[DD-RSH-CAM] 2H-WS2 in P63/mmc, Cl on S's site: distance between Cl and its nearest neighbor W in the +1 charge state = 2.45 angstrom, displacement of Cl from the lattice site in charge state +1 = 0.06 angstrom, distance between Cl and its nearest neighbor W in the 0 charge state = 2.46 angstrom, displacement of Cl from the lattice site in charge state 0 = 0.28 angstrom, distance between Cl and its nearest neighbor W in the -1 charge state = 2.48 angstrom, displacement of Cl from the lattice site in charge state -1 = 0.53 angstrom